Computed values

| Crystal | Symmetry | System | Functional | Remark | Result |
|---|---|---|---|---|---|
| LaYAgZn | F-43m | - | SOGGA | - | density of electronic states g(E) within roughly 0.2 eV on either side of the Fermi level 1.072 states/eV per atom; average band velocity magnitude at EF 2.995 10⁵ m/s; isotropic shear modulus μ (Hill approximation) 24.13 GPa; aggregate Young's modulus Y (VRH) 64.16 GPa; elastic stiffness coefficient c11 81.75 GPa; elastic stiffness coefficient c12 53.15 GPa |
| SiGe | P3m1, no. 156 | P = 4.5 GPa | Tersoff (force field) | - | average volume per atom 20.3 Å^3/atom |
| Sr₂Zn₂In₂Al₃Ga | C2, no. 5 | - | DFT (r2SCAN) | - | lowest q = 0 optical phonon frequency ν_opt (minus sign if imaginary) 69.88 1/cm |
| Rb3LaCl6 | C2/m | - | HSE06+BSE | doubtful | lowest direct exciton binding energy 2.272 eV; lowest dipole-allowed exciton energy 4.368 eV; refractive index at 589 nm including excitonic effects 1.722 |